## amorphous InGaZnO4, Ga atom (neighbours O at 1.79, 1.87 and 1.96 Å; nearest metal Zn at 2.92 Å; 3.05 Å from the defect) with the most spin in its sphere at an O vacancy holding one H (charge 0; as H on metal; the missing O was bonded to 3 In and 1 Zn; nearest metals Zn at 1.8 Å, In at 2.2 Å, In at 2.4 Å, In at 2.6 Å and Zn at 3.0 Å)
HSE06 on r²SCAN geometries results
remark: a learned potential made the glass; it may ionize in a larger cell; this form is never the stable one in HSE06
local s spin magnetization inside the PAW sphere: 0.137 electrons
atomic p spin population (PAW sphere): 0.110 electrons
d-projected spin population within the atomic PAW sphere: 0.009 electrons

## amorphous Ga-Zn mixed oxide with a molar Ga-to-Zn ratio of 1:1, Ga atom (neighbours O at 1.83, 1.85, 1.86 and 1.88 Å; nearest metal Zn at 3.01 Å; 6.36 Å from the defect) at an O vacancy holding one H (charge 0; as H on metal; the missing O was bonded to 2 Ga and 2 Zn; nearest metals Zn at 1.8 Å, Ga at 2.1 Å, Zn at 2.6 Å, Ga at 2.8 Å and Zn at 3.1 Å)
LAK on r²SCAN geometries results
remark: a learned potential made the glass; it may ionize in a larger cell; this form is never the stable one in HSE06
local s spin magnetization inside the PAW sphere: 0.003 electrons
atomic p spin population (PAW sphere): -0.001 electrons
d-projected spin population within the atomic PAW sphere: 0.000 electrons